DFT results

Q: What does vdW-DF-cx give for Hf3Se2 in I4/mmm?
A: The ρ is 11.25 g/cc, the signed distance to the hull of all other phases (positive above) is 45 meV per atom and the density of states at the Fermi level is 0.34 per eV per atom.

Task: estimate the r2SCAN+rVV10 result for ZnBeTe2 (zinc beryllium telluride) in No. 122.
Answer: ρ 5.46 g/cc, signed distance to the hull of all other phases (positive above) 6 meV per atom and cohesive energy 3.14 eV atom⁻¹

Task: estimate the DFT-r2SCAN result for ReOs3Si4 (rhenium osmium silicide) in No. 146.
Answer: ρ 13.44 g/cc, signed distance to the hull of all other phases (positive above) 42 meV per atom, cohesive energy 6.67 eV atom⁻¹ and density of states at the Fermi level 0.45 per eV per atom

Q: What does DFT-r2SCAN give for NaAgGa2O4 in I-4?
A: The ρ is 5.24 g/cc, the signed distance to the hull of all other phases (positive above) is 49 meV per atom and the cohesive energy is 4.32 eV atom⁻¹.

Task: estimate the r2SCAN+rVV10 result for In4SnTe7 in Pc.
Answer: ρ 5.31 g/cc, signed distance to the hull of all other phases (positive above) 25 meV per atom and cohesive energy 3.00 eV atom⁻¹

Task: estimate the DFT-r2SCAN result for the Rb-Tl-Bi compound Rb3Tl3Bi2 in No. 63.
Answer: ρ 5.94 g/cc, signed distance to the hull of all other phases (positive above) 7 meV per atom and cohesive energy 1.97 eV atom⁻¹

Task: estimate the DFT-r2SCAN result for alpha-K2CO3.
Answer: ρ 2.36 g/cc, signed distance to the hull of all other phases (positive above) 15 meV per atom and cohesive energy 4.86 eV atom⁻¹
In experiments on K2CO3 (monoclinic, P21/c), the density is 2.43 g/cm³ (given as specific gravity).

Task: estimate the DFT-r2SCAN result for the Ta-W compound Ta5W11 in No. 6.
Answer: ρ 18.50 g/cc, signed distance to the hull of all other phases (positive above) 26 meV per atom, cohesive energy 8.05 eV atom⁻¹ and density of states at the Fermi level 0.37 per eV per atom

Q: What does DFT-r2SCAN give for Rb2NiF6 (rubidium nickel fluoride) in No. 225?
A: The ρ is 3.84 g/cc, the signed distance to the hull of all other phases (positive above) is -119 meV per atom and the cohesive energy is 3.77 eV atom⁻¹.

Q: What does DFT-r2SCAN give for the La-Ni-Os compound LaNiOs in No. 74?
A: The ρ is 12.00 g/cc, the signed distance to the hull of all other phases (positive above) is 0 meV per atom, the cohesive energy is 5.77 eV atom⁻¹ and the density of states at the Fermi level is 0.66 per eV per atom.

Task: estimate the DFT-r2SCAN result for Pt2GeO6 in P42/mnm.
Answer: ρ 9.96 g/cc and cohesive energy 4.59 eV atom⁻¹

Q: What does r2SCAN+rVV10 give for TlIBr2 in No. 166?
A: The ρ is 4.59 g/cc, the signed distance to the hull of all other phases (positive above) is 111 meV per atom and the cohesive energy is 2.12 eV atom⁻¹.

Task: estimate the DFT-r2SCAN result for In6Ti2O13 (indium titanium oxide) in No. 148.
Answer: ρ 5.67 g/cc, signed distance to the hull of all other phases (positive above) 83 meV per atom and cohesive energy 5.08 eV atom⁻¹

Q: What does DFT-r2SCAN give for Ho4PS3 in No. 139?
A: The ρ is 7.80 g/cc, the signed distance to the hull of all other phases (positive above) is -2 meV per atom and the density of states at the Fermi level is 0.35 per eV per atom.

Q: What does r2SCAN+rVV10 give for CsGaS2-mC16?
A: The ρ is 3.67 g/cc, the signed distance to the hull of all other phases (positive above) is 26 meV per atom and the cohesive energy is 3.75 eV atom⁻¹.

Q: What does DFT-r2SCAN give for the Cu-Zn-Al compound Cu3Zn2Al in No. 65?
A: The ρ is 7.68 g/cc, the signed distance to the hull of all other phases (positive above) is 10 meV per atom, the cohesive energy is 3.20 eV atom⁻¹ and the density of states at the Fermi level is 0.19 per eV per atom.

Task: estimate the DFT-r2SCAN result for MgSc2O4 (magnesium scandium oxide) in No. 227.
Answer: ρ 3.54 g/cc, signed distance to the hull of all other phases (positive above) 45 meV per atom and cohesive energy 6.58 eV atom⁻¹

Task: estimate the r2SCAN+rVV10 result for SrSbO2Cl in Cmcm.
Answer: ρ 4.99 g/cc, signed distance to the hull of all other phases (positive above) -63 meV per atom and cohesive energy 4.74 eV atom⁻¹

Q: What does DFT-r2SCAN give for the Ti-Ta compound Ti2Ta5 in No. 139?
A: The ρ is 13.24 g/cc, the signed distance to the hull of all other phases (positive above) is 51 meV per atom, the cohesive energy is 6.98 eV atom⁻¹ and the density of states at the Fermi level is 1.30 per eV per atom.

Task: estimate the DFT-r2SCAN result for CdAlSbTe in Pmn21.
Answer: ρ 5.04 g/cc, signed distance to the hull of all other phases (positive above) 8 meV per atom and cohesive energy 2.78 eV atom⁻¹

Task: estimate the r2SCAN+rVV10 result for TlAlF4 (thallium aluminum fluoride) in No. 123.
Answer: ρ 6.19 g/cc, signed distance to the hull of all other phases (positive above) 10 meV per atom and cohesive energy 4.88 eV atom⁻¹
Experiment gives it a density of 6.09 g/cm³ (tetragonal).

Task: estimate the DFT-r2SCAN result for CsTlO2 (cesium thallium oxide) in No. 194.
Answer: ρ 8.40 g/cc, signed distance to the hull of all other phases (positive above) 21 meV per atom and cohesive energy 3.17 eV atom⁻¹

Task: estimate the r2SCAN+rVV10 result for C-type Sc2O3.
Answer: ρ 3.88 g/cc, signed distance to the hull of all other phases (positive above) -886 meV per atom and cohesive energy 7.31 eV atom⁻¹
Experimentally, Sc2O3 (Ia-3) has a density of 3.864 g/cm³ (body-centred cubic) and a cohesive energy of 7.07 eV per atom (heats of formation).

Q: What does DFT-r2SCAN give for Sr3Be2O5 (strontium beryllium oxide) in No. 14?
A: The ρ is 4.31 g/cc, the signed distance to the hull of all other phases (positive above) is 1 meV per atom and the cohesive energy is 5.69 eV atom⁻¹.

Task: estimate the r2SCAN+rVV10 result for Ag2InGaTe2Se2 in No. 5.
Answer: ρ 5.86 g/cc, signed distance to the hull of all other phases (positive above) 24 meV per atom and cohesive energy 3.20 eV atom⁻¹

Task: estimate the DFT-r2SCAN result for CaCu4P3 (calcium copper phosphide) in No. 123.
Answer: ρ 5.50 g/cc, signed distance to the hull of all other phases (positive above) -2 meV per atom, cohesive energy 3.96 eV atom⁻¹ and density of states at the Fermi level 0.27 per eV per atom

Task: estimate the DFT-r2SCAN result for In5S5Cl in No. 11.
Answer: ρ 4.76 g/cc, signed distance to the hull of all other phases (positive above) 7 meV per atom and cohesive energy 3.35 eV atom⁻¹

Task: estimate the r2SCAN+rVV10 result for BaLu2Te4 (barium lutetium telluride) in No. 62.
Answer: ρ 6.98 g/cc, signed distance to the hull of all other phases (positive above) -43 meV per atom and cohesive energy 4.81 eV atom⁻¹

Task: estimate the r2SCAN+rVV10 result for MgIn2H2F6 in C2/m (no spin).
Answer: ρ 4.60 g/cc and cohesive energy 3.88 eV atom⁻¹

Task: estimate the r2SCAN+U result for La3Mo2O10 (lanthanum molybdenum oxide) in No. 1.
Answer: ρ 5.93 g/cc and signed distance to the hull of all other phases (positive above) 47 meV per atom

Task: estimate the DFT-r2SCAN result for Cu4MnSe4 in I-42m.
Answer: ρ 5.95 g/cc, signed distance to the hull of all other phases (positive above) 21 meV per atom, cohesive energy 3.56 eV atom⁻¹ and density of states at the Fermi level 0.47 per eV per atom

Q: What does r2SCAN+D4 give for CdAs2 (cadmium arsenide) in No. 98?
A: The ρ is 5.81 g/cc and the signed distance to the hull of all other phases (positive above) is -26 meV per atom.
In experiments on it, the density is 5.8 g/cm³ (tetragonal).